Calculated properties

amorphous ternary oxide containing gallium and zinc in a mole ratio of 1 to 1, Ga atom (bonded to 4 O; 2.72 Å from the defect) at interstitial H (charge -1; as H on metal; nearest metals Ga at 1.5 Å, Zn at 2.1 Å, Ga at 2.7 Å, Zn at 2.9 Å and Ga at 3.1 Å) / r2SCAN meta-GGA (remark: not checked against measurements; a learned potential made the glass; usually not the lowest form at this charge; includes a lasting rearrangement of the glass; without the cell's charged background, about 0.2 eV higher per unit of positive charge; with the core hole its sign may differ) / initial-state Ga 1s core-level shift (CLS) from the mean Ga binding energy in the defect-free film: -0.15 eV / initial-state ΔBE(Ga 1s) vs. the same atom without the defect: 0.04 eV
amorphous ternary oxide containing gallium and zinc in a mole ratio of 5 to 1, Ga atom (bonded to 4 O; 3.56 Å from the defect) at an O vacancy (charge +2; the missing O was bonded to 2 Ga and 1 Zn; nearest metals Ga at 1.6 Å, Ga at 2.4 Å, Zn at 2.8 Å, Ga at 3.4 Å and Ga at 3.6 Å) / r2SCAN meta-GGA (remark: not checked against measurements; a learned potential made the glass; without the cell's charged background, about 0.2 eV higher per unit of positive charge; with the core hole its sign may differ) / initial-state Ga 1s core-level shift (CLS) from the mean Ga binding energy in the defect-free film: -0.28 eV / initial-state ΔBE(Ga 1s) vs. the same atom without the defect: 0.12 eV